Compound; Symmetry; Theory; Free-carrier plasma frequency [eV]; RMS Fermi velocity [×10⁵ m/s]; Bulk resistivity × electron mean free path [×10⁻¹⁶ Ω m²]; Smallest intraband plasma frequency [eV]; Drude plasma energy (maximum over directions) [eV]; Product of resistivity and electron mean free path along the most favourable axis [×10⁻¹⁶ Ω m²]
monoclinic RbCoOs2O8; C2/m; r²SCAN+U; 0.86; 1.12; 82.0; 0.04; 1.08; 53.0